Calculated properties

Ga₂Sb (P6₃/mmc, hexagonal), +2.4% [0001] uniaxial strain by LDA -> density of states within about 0.2 eV of the Fermi level 0.413 states/eV per atom
Ga₄AlAsBi₄ (R3m, rhombohedral) by GGA-PBEsol -> density of states within about 0.2 eV of the Fermi level 0.098 states/eV per atom, shear modulus (Hill average) 22.60 GPa, Young's modulus (Hill average) 58.11 GPa, elastic constant C11 78.33 GPa, elastic constant C12 30.73 GPa, elastic constant C13 25.64 GPa